Zn2PN3 [Cmc2_1] by Boltzmann equation in r2SCAN => share of the lattice thermal conductivity that is tunnelling between modes at 300 K by the Boltzmann equation in r2SCAN 0.64 %, ratio of the best direction's lattice thermal conductivity to the worst's at 300 K by the Boltzmann equation in r2SCAN 1.26, lattice thermal conductivity in r2SCAN at 300 K in the worst direction 26.8 W/(m K), mean width of the phonons, as a share of their frequency, at 300 K by the Boltzmann equation in r2SCAN 1.06 %, mean lattice thermal conductivity at 300 K by the Boltzmann equation in r2SCAN 29.96 W/(m K)
1T-HfS2 [P-3m1], temperature: 300, mass of: Hf, mass: 72.6 by Boltzmann equation in r2SCAN+rVV10, with Hf's mass set to 72.6 => mean lattice thermal conductivity at 300 K by the Boltzmann equation in r2SCAN, with one element's mass changed 17.12 W/(m K), lattice thermal conductivity in its best direction at 300 K by the Boltzmann equation in r2SCAN, with one element's mass changed 23.77 W/(m K), lattice thermal conductivity in its worst direction at 300 K by the Boltzmann equation in r2SCAN, with one element's mass changed 3.81 W/(m K), ratio of the best direction's lattice thermal conductivity to the worst's at 300 K by the Boltzmann equation in r2SCAN, with one element's mass changed 6.24, mean lattice thermal conductivity with one isotope of each element at 300 K by the Boltzmann equation in r2SCAN, with one element's mass changed 17.20 W/(m K), mean width of the phonons, as a share of their frequency, at 300 K by the Boltzmann equation in r2SCAN, with one element's mass changed 2.14 %
VReBe4 [F-43m], (100)-oriented surface by DFT (r2SCAN) => surface energy 3.77 J/m2
rhombohedral LaAlO3 [R-3c] by DFT (r2SCAN) => density 6.51 g/cm³, energy above competing phases -69 meV/atom, cohesive energy 6.83 eV/atom; vs expt.: density = 6.51 g/cm³ (pseudocubic perovskite, single crystal, 298 K)
Y10Sn3Te3 [P-62m] by DFT (r2SCAN) => formation energy -0.99 eV/atom
tetragonal Fe3B [I-4] by r2SCAN+DMFT at 600 K with a fixed double counting => daylight transmittance of a metal's 10 nm film by DMFT 19 %, paramagnet's gap in DMFT's optics 0.0 eV, weight of the conductivity under 0.5 eV by DMFT, as a share of the bands' 89 %, absorption coefficient at 5000 nm by DMFT 34.9 per μm, reflectance at 5000 nm by DMFT 87 %, solar absorptance of a flat surface by DMFT 34 %
LaMoO4 [I41/a], (112) surface by DFT (r2SCAN) (remark: perhaps lowered by a distortion) => surface energy 0.79 J/m2
Sc3NiSi3 [C2/m] by DFT (r2SCAN) => volume 16.7 Å³/atom
LiAu2Ga2 [P-3m1] by r2SCAN+rVV10 => spin polarisation of the current, negative for the minority spin 0.00 %, root-mean-square Fermi velocity 11.07 10⁵ m/s, lowest plasma frequency of any direction 5.83 eV, resistivity times mean free path 14.6 10⁻¹⁶ Ω m², resistivity times mean free path, along the best axis 12.2 10⁻¹⁶ Ω m², resistivity times mean free path, along the worst axis 16.2 10⁻¹⁶ Ω m²
Cr2UO6 [P-31m], temperature: 300, grain: 20, mass of: U, mass: 58.7 by Boltzmann equation in r2SCAN+U, with U's mass set to 58.7 => mean width of the phonons, as a share of their frequency, at 300 K by the Boltzmann equation in r2SCAN+U, with one element's mass changed 0.56 %, share of the lattice thermal conductivity that is tunnelling between modes at 300 K by the Boltzmann equation in r2SCAN+U, with one element's mass changed 1.10 %, share of the heat-carrying phonons' scattering that is by four-phonon collisions at 300 K by the Boltzmann equation in r2SCAN+U, with one element's mass changed 2.9 %, free path beyond which half of the heat is carried at 300 K by the Boltzmann equation in r2SCAN+U, with one element's mass changed 54.5 nm
Mn [Im-3m] by Meep, on r2SCAN => wire-grid extinction ratio at 248 nm 29.7 dB, wire-grid transmittance at 248 nm 51 %
P2Se3 [P2_1/c] by HSE06+D3 => theoretical least direct gap 2.46 eV, density 4.32 g/cm³, energy above competing phases -10 meV/atom
LiGaTeS [Pna2_1], temperature: 300 by Boltzmann equation in r2SCAN+rVV10 => mean lattice thermal conductivity at 300 K by the Boltzmann equation in r2SCAN 5.04 W/(m K), lattice thermal conductivity in its worst direction at 300 K by the Boltzmann equation in r2SCAN 4.35 W/(m K), ratio of the best direction's lattice thermal conductivity to the worst's at 300 K by the Boltzmann equation in r2SCAN 1.30, mean width of the phonons, as a share of their frequency, at 300 K by the Boltzmann equation in r2SCAN 1.31 %, share of the lattice thermal conductivity that is tunnelling between modes at 300 K by the Boltzmann equation in r2SCAN 1.78 %
Bi2O2(BO3) [Cmc2_1] by r2SCAN+rVV10, from the Fermi surface => mean plasma frequency 2.24 eV
BaSnS2 [P2_1/c] by r2SCAN+rVV10 => formation energy -1.53 eV/atom
Sc2Ti3Ge4 [P2_1/c] by DFT (r2SCAN) => density 5.59 g/cm³, energy above competing phases -47 meV/atom, cohesive energy 5.04 eV/atom, states at Fermi level 0.64 per eV per atom